{"formula": "H/Ge(100)-(2×1) with H-Ge-Ge-H dimers", "case": "etch step (*Ge)2(*GeH)GeCl + HCl(g) → (*Ge)(*GeH)GeCl2 + *GeH (HCl breaking the Ge-Ge back bond), lateral cell size: 1.28 nm²", "xc": "r²SCAN+rVV10", "Ge-Cl distance at the transition state (a bond that the reaction forms) [Å]": 3.05, "Ge-H distance at the transition state (a bond that the reaction forms) [Å]": 1.74, "chlorine–hydrogen separation in the transition state for the bond that breaks [Å]": 1.94, "scissile Ge–Ge bond length in the transition-state geometry [Å]": 2.93, "lower limit of the transition-state imaginary vibrational frequency [1/cm]": 411}